crystal	space group	theory	formation energy [eV per atom]
ordered Sn0.75Ge0.25O2	I-42m	GGA-PBEsol	-1.66